Task: estimate the transition-state theory on r2SCAN+rVV10 result for one N2 molecule in amorphous SiCN:H dielectric whose H atomic fraction is 39% (represented by Si36N22C28H54) (passing through a ring of 13 Si, 10 C and 3 N at one cell's bottleneck, centered 1.78 Å from the nearest atom of the glass before gas insertion, closest approach N to H 2.28 Å) (remark: not checked against measurements; the glass is a bond-switching model; uncertain by an order of magnitude or more; a real film may be far more permeable).
Answer: log10 of the permeability in mol/(m s Pa) (that cell's, dilute gas, 25 °C) -23.9, log10 of the permeability in mol/(m s Pa) (that cell's, dilute gas, 200 °C) -20.5 and log10 of the permeability in mol/(m s Pa) (that cell's, dilute gas, 400 °C) -18.7

Task: estimate the HSE06 on r2SCAN geometries result for a Zn atom (bonded to 4 O; 2.86 Å from the defect) at interstitial H (charge -1; as a hydroxyl; nearest metals In at 2.6 Å, Zn at 2.7 Å, In at 2.8 Å, Zn at 2.8 Å and Zn at 2.9 Å) in In-Zn-O in the amorphous phase (In:Zn at. ratio 1:2) (remark: such values missed their lab check; a learned potential made the glass; metals trap two of the electrons, and in HSE06 such forms are almost never as stable as charge +1; includes a lasting rearrangement of the glass; the sign means little, as η is near 1).
Answer: quadrupole coupling C_Q of ⁶⁷Zn -22.6 MHz

Q: What does r2SCAN+rVV10//rev-vdW-DF2 give for CH2NH2* dissociation to CH2* and NH2* on the silicon-terminated (021) surface of C49-phase TiSi2 (a < c < b setting) (remark: the same calculation in rev-vdW-DF2 missed its lab check)?
A: The activation barrier from the adsorbed reactant is 1.61 eV.

Q: What does PBEsol on HSE06 geometries give for the H_i–N_i complex in monoclinic HfO2 (space group P2_1/c) (charge -1, spin 1/2, about C1 symmetry, nucleus: Hf with 7 O at 2.12 to 2.30 Å, 1 N at 2.21 Å and 1 H at 2.45 Å, 2.21 Å from the atom with the most spin) (remark: this charge is never the stable one; the isotropic part lacks core polarization)?
A: The isotropic ¹⁷⁷Hf hyperfine coupling a is -20.2 MHz and the axial ¹⁷⁷Hf hyperfine coupling b (A∥ = a + 2b) is -0.45 MHz.

Q: What does HSE06 on r2SCAN+rVV10 geometries give for tetragonal (P42/nmc) Hf0.5Zr0.5O2 with In on 12.5% of the cation sites and Ta on 12.5% of the cation sites (stress-free, one quasi-random Hf12Zr12In4Ta4O64 cell) (remark: not checked against measurements)?
A: The computed band gap (counting any defect levels) is 5.35 eV.

Task: estimate the r2SCAN result for an O atom (bonded to 1 In, 1 Ga and 2 Zn; 3.24 Å from the defect) at interstitial H (charge -1; as a hydroxyl; nearest metals Zn at 2.3 Å, Ga at 2.5 Å, Ga at 2.5 Å, Zn at 2.6 Å and Zn at 2.8 Å) in amorphous oxide with a metal composition of In:Ga:Zn = 2:1:2 (remark: such values missed their lab check; a learned potential made the glass; metals trap two of the electrons, and in HSE06 such forms are almost never as stable as charge +1).
Answer: quadrupole coupling C_Q of ¹⁷O 1.47 MHz and field-gradient asymmetry η 0.71

Task: estimate the r2SCAN+rVV10//rev-vdW-DF2 result for CN* dissociation to C* and N* on the Rh(111) surface in the presence of preadsorbed nitrogen (6.0 atoms/nm²) (supercell area of 1.01 nm²) (remark: the same calculation in rev-vdW-DF2 missed its lab check on clean surfaces' barriers; the layer rearranges into a lower form than its reference; the layer has a lower arrangement that the search missed; the slab's lower magnetic state isn't used).
Answer: reverse activation barrier from the separately adsorbed products 1.78 eV

Task: estimate the HSE06 result for an O vacancy near the interface of amorphous SiO2 on amorphous InGaZnO4 (2.2 Å into the amorphous InGaZnO4 from interface 2, total charge 0, reaction: the O vacancy + H2 → 2 H on its cations) (remark: one path at one site in one model; the products have a lower arrangement; not checked against measurements).
Answer: reverse barrier 1.27 eV and reaction energy (final less initial state) -0.36 eV

Task: estimate the r2SCAN+rVV10//rev-vdW-DF2 result for the reaction Co(tmeda)Cl2(g) + 2 SiH3CH3(g) → CoSi2(s) + tmeda(g) + C2H4(g) + 3 H2(g) + 2 HCl(g) (tmeda: tetramethylethylenediamine) (remark: this method missed its lab check, putting depositions too far uphill).
Answer: electronic reaction energy 1.95 eV, reaction free energy with each gas at 1 bar (200 °C) -0.59 eV, reaction free energy with each gas at 1 bar (300 °C) -1.04 eV and reaction free energy with each gas at 1 bar (400 °C) -1.49 eV

Task: estimate the r2SCAN-D4//ωB97X-D3(BJ) result for the gas-phase DI process e⁻ + SiF2(NH3) → 2e⁻ + SiF2⁺ + NH3 (remark: not checked against measurements).
Answer: thermochemical threshold energy at 0 K 11.18 eV

Q: What does RPBE give for F migration by the interstitial mechanism in Mo (space group Im-3m) (path: the lowest for long-range travel)?
A: The migration barrier is 0.21 eV.

Task: estimate the HSE06 result for F_O in amorphous Ga-Zn oxide (Ga:Zn = 1:2) (O site with Zn nearest neighbors at 1.90, 1.92, 1.95 and 2.04 Å before doping, E_C − E_F = 0, energies referred to ½F2 and ½O2) (remark: a learned potential made the glass; not checked against measurements; one site in one model; the ion has left its site, so it's more like an interstitial near a neutral vacancy).
Answer: formation energy (charge -1) 0.04 eV